First-principles data

Q: What does optB86b-vdW give for ZnAl (space group Cmmm)?
A: The energy of formation is 0.1 eV/atom.

Q: What does DFT-PBE give for In3Al2NAs4 (space group R3m) (remark: doubtful: it includes the strain energy of another functional's geometry)?
A: The energy of formation is -0.2 eV/atom.

Q: What does DFT-PBE give for AgGaSSe (space group I212121)?
A: The energy of formation is -0.5 eV/atom.

Q: What does PBE+U give for CrFe2Si2O8 (space group No. 2)?
A: The energy of formation is -2.5 eV/atom.

Q: What does MACE-MPA-0 (machine-learned potential) give for NaLaHf2O6 (space group Amm2)?
A: The energy of formation is -3.4 eV/atom.

Q: What does BLYP give for Pd3Ni3Si2 (space group Pmmm)?
A: The energy of formation is -0.2 eV/atom.

Task: estimate the revPBE result for B20 CoSi (space group No. 198).
Answer: energy of formation -0.5 eV/atom
Experimentally, it has a formation enthalpy of -100 kJ/mol (298 K).

Q: What does DFT-r2SCAN give for Cu4In (space group P-6m2) (remark: doubtful: it includes the strain energy of another functional's geometry)?
A: The energy of formation is 0.2 eV/atom.

Task: estimate the DFT-r2SCAN result for TiSnPb2O6 (space group No. 25).
Answer: energy of formation -2.1 eV/atom

Task: estimate the DFT-PBE result for HgPtMn4 (space group No. 26).
Answer: energy of formation 0.1 eV/atom

Task: estimate the DFT-PBEsol result for InAu (space group No. 221).
Answer: energy of formation -0.1 eV/atom
As measured, InAu (phase not stated) has a formation enthalpy of -10.8 kcal/mol (298.15 K).

Task: estimate the DFT-PBEsol result for D019 AlMg3.
Answer: energy of formation 0.0 eV/atom